Computed values

At the r2SCAN+rVV10 level, Sn3As2Te2S4 (space group R-3m) shows a bulk modulus of 44 GPa.
According to r²SCAN, Fe2Ge (space group P-3m1) has a bulk modulus of 142 GPa.
At the r²SCAN level, LaAgNb2O7 (space group I-4m2) shows a bulk modulus of 109 GPa.
According to r²SCAN, Pd4RhNi (space group C2/m) has a bulk modulus of 188 GPa.
At the r2SCAN+rVV10 level, C2H6N4O4PRb (space group Fdd2) shows a bulk modulus of 31 GPa.
At the r2SCAN+rVV10 level, MoTeSe (space group R3m) shows a bulk modulus of 45 GPa.
According to r²SCAN, Sn6YCa (space group P4/mmm) has a bulk modulus of 56 GPa.
At the r²SCAN level, CuPtFe (space group Imm2) shows a bulk modulus of 199 GPa.
According to r²SCAN, InAl2P3 (space group Cc) has a bulk modulus of 83 GPa.
At the r²SCAN level, Cr5InS8 (space group C2/m) shows a bulk modulus of 62 GPa.
According to r²SCAN, Ni9MoSc2 (space group P4/mmm) has a bulk modulus of 186 GPa.
At the r²SCAN level, Sc2H3P3O9 (space group P63/m) shows a bulk modulus of 20 GPa.
According to r²SCAN, CoFe3Nb2 (space group P63/mmc) has a bulk modulus of 159 GPa.
According to r²SCAN, AgZr2Hf (space group P4/mmm) has a bulk modulus of 106 GPa.
According to r2SCAN+U, K2MnC2O6 (space group R-3m) has a bulk modulus of 61 GPa.
At the r²SCAN level, NbYSi (space group P4/nmm) shows a bulk modulus of 107 GPa.
At the r²SCAN level, TaSrON2 (space group C2/m) shows a bulk modulus of 124 GPa.
According to r²SCAN, La3Ir3Ga (space group Cmcm) has a bulk modulus of 104 GPa.
At the r²SCAN level, CaPd4Al8 (space group I4/mmm) shows a bulk modulus of 124 GPa.
At the r²SCAN level, InZn4La5 (space group P4/mmm) shows a bulk modulus of 49 GPa.
According to r2SCAN+rVV10, Ge2Sb2Se5 (space group P-3m1) has a bulk modulus of 33 GPa.
According to r²SCAN, Li10B14O25Cl2 (space group F23) has a bulk modulus of 107 GPa.
According to r²SCAN, Zn3Rh2Hf3 (space group P-62m) has a bulk modulus of 134 GPa.
According to r²SCAN, NiFe3Ti4 (space group Pmmm) has a bulk modulus of 129 GPa.
According to r²SCAN, ZrCrP (space group Pnma) has a bulk modulus of 148 GPa.
According to r2SCAN+rVV10, SnBSe3 (space group P1) has a bulk modulus of 24 GPa.
According to r²SCAN, Al6YSi18O2N30 (space group P1) has a bulk modulus of 214 GPa.
At the r²SCAN level, Zr32C31 (space group Pm-3m) shows a bulk modulus of 224 GPa.
At the r²SCAN level, MnYC2 (space group Amm2) shows a bulk modulus of 141 GPa.
According to r²SCAN, AlInLa (space group Immm) has a bulk modulus of 60 GPa.
At the r²SCAN level, I2O5 (space group P21/c) shows a bulk modulus of 25 GPa.
According to r2SCAN+rVV10, BaTe2 (space group C2/c) has a bulk modulus of 28 GPa.